Simulation summary

formula; symmetry; case; method; remark; result
BaZnGeSe4; Ama2; -; r²SCAN; -; formation energy from the elements -1.12 eV/atom
ZrGe; Pm-3m, No. 221; (2 2 1) facet; r²SCAN; perhaps lowered by a distortion; surface energy 0.34 J/m2
Na₈SnO₆; P6₃cm, No. 185; temperature: 300; Boltzmann equation in the hybrid HSE06; -; "average lattice thermal conductivity at 300 K from the Boltzmann transport equation (HSE06) 2.89 W/(m·K); HSE06 Boltzmann-transport lattice thermal conductivity κl along the poorest-conducting direction at 300 K 2.78 W/(m·K); ratio of largest to smallest principal lattice thermal conductivity at 300 K from the phonon Boltzmann equation at the HSE06 level 1.06; average fractional linewidth Γ/ω at T = 300 K from the HSE06 phonon BTE 4.11 %; wave-like tunneling fraction of κL at 300 K from the Boltzmann transport equation with HSE06 17.62 %"
Al₂SiSe; I-42d, No. 122; -; r²SCAN; -; "a-axis lattice thermal conductivity at 300 K (r2SCAN, phonon BTE) 18.49 W/(m·K); BTE-calculated b-direction phonon thermal conductivity κph at 300 K in r2SCAN 18.49 W/(m·K); c-axis phonon thermal conductivity κph at T = 300 K (Boltzmann transport equation, r²SCAN meta-GGA) 17.45 W/(m·K); r2SCAN BTE mean free path Λ50 at 50% thermal conductivity accumulation at 300 K 118.4 nm; average lattice thermal conductivity κL at 300 K without isotope scattering (Boltzmann transport equation, r2SCAN) 19.00 W/(m·K); four-phonon scattering fraction for heat-carrying modes at 300 K from the Boltzmann transport equation with r2SCAN 7.5 %"
CaB₂C₆; P6/mmm, No. 191; temperature: 300; Boltzmann equation in r2SCAN+rVV10; "without scattering by electrons; metallic, and in good metals electrons carry most of the heat; the lattice part leaves out scattering by electrons, so may be too high"; "average lattice thermal conductivity at 300 K (r2SCAN+rVV10) 75.7 W/(m·K); smallest eigenvalue of the κL tensor at 300 K (r2SCAN-BTE) 18.94 W/(m·K); highest-to-lowest directional ratio of lattice thermal conductivity κl at 300 K obtained by solving the BTE with r2SCAN force constants 5.50"
K₄CoMo₃O₁₂; P-1, No. 2; temperature: 300; Boltzmann equation in PET-OMat, on a structure that the potential relaxed and DFT didn't; -; average phonon linewidth-to-frequency ratio at 300 K from the Boltzmann transport equation with a machine-learned interatomic potential 22.30 %
NdTb; P-6m2; -; r²SCAN; 4f levels left out; calculated band-gap energy 0.00 eV
hexagonal Ge2Sb2Te5; P-3m1; (0001) surface; r2SCAN+rVV10; -; surface energy 0.16 J/m2
Fe2TiSi; Fm-3m; -; r2SCAN+rVV10; -; bulk elastic modulus 256 GPa
SbSiTe3; R-3; -; r²SCAN; -; "EPC constant λ at a p-type doping level of 0.05 holes/atom (r2SCAN) 0.19; logarithmic average frequency of the Eliashberg function α²F(ω) from r2SCAN with 0.05 doped holes per atom 8.4 meV; superconducting Tc from an anisotropic r2SCAN calculation at a hole concentration of 0.05 per atom 0.0 K; r2SCAN-calculated critical temperature for superconductivity at a hole doping level of 0.05 per atom 0.0 K"
NaZn2GaTe4; I-42m; (001) surface; r2SCAN+rVV10; -; surface energy 0.43 J/m2
AlTe; P6₃/mmc, No. 194; -; HSE06; -; magnetic moment per atom 0.00 μB/atom